First-principles data

formula, symmetry, functional, result
K3Y(AsO4)2, "P-3m1, trigonal", DFT (r2SCAN), in-plane (ab) hole effective mass 15 m_e; hole effective mass along c 7.0 m_e
Tl3La3US8, R-3m, r²SCAN+rVV10, in-plane (ab) hole effective mass 10 m_e; hole effective mass along c 9.8 m_e
SrZn2F6, "C2/m, monoclinic", DFT (r2SCAN), hole effective mass along b 4.7 m_e; hole effective mass at 15 degrees from the direction perpendicular to the bc plane 5.3 m_e
BaCu2SnS4, C2, DFT (r2SCAN), effective mass of holes at an angle of 7° to [10−1] 1.4 m_e; hole effective mass along b 1.4 m_e; effective mass of holes at an angle of 19° to [101] 7.1 m_e
Rb2FeCrF6, "I4/mmm, tetragonal", r²SCAN+U, in-plane (ab) hole effective mass 23 m_e; hole effective mass along c 2.1 m_e
Ba2GeSb2, "P21/c, monoclinic", r²SCAN+rVV10, effective mass of holes at an angle of 9° to [101] 0.47 m_e; hole effective mass along b 0.55 m_e; effective mass of holes at an angle of 17° to [10−1] 0.99 m_e
LiBaLaCl6, "P-31c, trigonal", r²SCAN+rVV10, in-plane (ab) hole effective mass 21 m_e; hole effective mass along c 5.3 m_e
C8H6ClI, "P1, triclinic", r²SCAN+rVV10, effective hole mass mh parallel to [111] 1.5 m_e; hole mass 18° off the a-axis 8.7 m_e; hole effective mass at 23° from the b axis 15 m_e
Y2WO6, "P42/mnm, tetragonal", DFT (r2SCAN), in-plane (ab) hole effective mass 2.5 m_e; hole effective mass along c 2.3 m_e
RuO(SO4), C2/c, DFT (r2SCAN), hole effective mass at 2° from the c axis 0.22 m_e; hole effective mass at 2 degrees from the direction perpendicular to the bc plane 12 m_e; hole effective mass along b 16 m_e
Cs2KTl3Cl6, "C2/m, monoclinic", r²SCAN+rVV10, hole effective mass along b 1.1 m_e; hole effective mass along c 2.1 m_e
RaTi(BO3)2, "R-3m, rhombohedral", DFT (r2SCAN), in-plane (ab) hole effective mass 1.2 m_e; hole effective mass along c 9.8 m_e